lithium silver zinc fluoride Li2AgZnF8 in Cmmm, no. 65 / DFT (r2SCAN) / volume magnetization μ_0M 0.13 T / spin polarization at E_F -16 %